1. B_Si in TiSi(210) (Si/Ti-terminated, site depth 0.7 Å), axes b < c < a: BEEF-vdW on rescaled rev-vdW-DF2 geometries (remark: the same calculation in rev-vdW-DF2 missed its lab check on pure metals) substitution energy (B taken from gaseous BH3 minus 3/2 H2, Si returned to solid Si) 0.12 eV, segregation energy (from the like site 5.0 Å deep, negative if this site is favored) 0.51 eV
2. L12 Cu₃Au (space group Pm3̄m): r²SCAN lattice constant a 3.734 Å; vs experiment: a = 3.75 Å (L1_2)
3. (001)-(2×1) surface of Si, clean away from the reaction site, reaction SiH2Cl* → SiHCl* + H* (decomposition of an adsorbed fragment; the group's H moves to a surface Si atom that is three or more bonds from its site, and its Si atom bonds to a surface Si atom that is two bonds from its site) at the two atoms of one dimer (Si-SiH2Cl and Si-Cl), 2.36 nm² supercell: HSE06-D3(BJ)//r²SCAN+rVV10 (remark: r2SCAN+rVV10 missed its lab check on barriers; a bare dimer is flat rather than buckled in some state; a spin crossing wasn't calculated) activation barrier 1.04 eV, reverse barrier 1.57 eV
4. beta-silicon nitride, Siᵢ defect, charge +1, spin 1/2, about S6 symmetry, nucleus: Si with 6 N at 2.51 to 2.53 Å and 6 Si at 2.84 to 2.85 Å, part of the defect and with the most spin: HSE (remark: the isotropic part lacks core polarization) principal ²⁹Si hyperfine value (smallest in size) -51.0 MHz, principal ²⁹Si hyperfine value (middle in size) 239 MHz, principal ²⁹Si hyperfine value (largest in size) 239 MHz